## tetragonal AgIn2AsSe2 in I-4m2
r2SCAN+rVV10 results
average Bader volume of Ag: 23.9 Å3
average Bader volume of In: 22.4 Å3
average Bader volume of As: 32.4 Å3
average Bader volume of Se: 32.9 Å3

## monoclinic Ba2CeThN4 in P2/m
r2SCAN shifted to the HSE06 gap results
refractive index in the long-wavelength limit: 2.82
high-frequency dielectric constant: 7.93
refractive index n (λ = 589 nm): 2.98
long-wavelength birefringence: 0.095
Δn at 589 nm: 0.241
photon energy at which the direct absorption coefficient reaches 1 μm⁻¹: 1.29 eV

## orthorhombic CuNiSbSe3 in P212121
r2SCAN meta-GGA results
hole effective mass along a: 0.61 m₀
hole effective mass along c: 0.98 m₀
mh* (∥ b): 1.3 m₀

## hexagonal AuRhO2 in P63/mmc
r2SCAN meta-GGA results
C11: 251 GPa
C12: 119 GPa
C13: 156 GPa
C33: 392 GPa
C44: 30.2 GPa

## Ru2HfAl in P4/mmm
r2SCAN meta-GGA results
CIELAB lightness L*: 73
colour parameter a*: -2
CIELAB b* (+ yellow, − blue): -4
chroma (C*ab): 4

## rhombohedral Cs3(B12H12)I in R-3m
HSE06 hybrid DFT results
calculated electronic band gap: 5.69 eV

## orthorhombic Nb3CSb in Cmcm
r2SCAN meta-GGA results
per-atom electron population of the occupied Nb(4d) states: 4.2
centroid of the occupied Nb 4d PDOS (EF = 0): -2.89 eV
per-atom electron population of the occupied C(2p) states: 3.2
centroid of the occupied C 2p PDOS (EF = 0): -4.49 eV
per-atom electron population of the occupied Sb(5s) states: 1.4
centroid of the occupied Sb 5s PDOS (EF = 0): -10.80 eV

## AuIn in Cmcm
r2SCAN meta-GGA results
calculated electronic band gap: 0.00 eV
measured: AuIn (phase not stated): band gap 0 eV (a metal, no gap)